Simulation summary

aminated m-HfO2(001) bearing 3.8 μ-NH2 and 3.8 μ-OH per nm², recoil ejection of O from the surface, O recoil perpendicular to and away from the surface, site 1.25 Å below the outermost atom, 2 O–Hf surface bonds, cell area 1.06 nm², 0 K
functional: r²SCAN
mean O-Hf bond length between it and the substrate before the kick: 2.00 Å
Bader charge on the kicked O atom before the kick: -1.25 e
average Bader charge on the bonded Hf neighbours prior to recoil: 2.58 e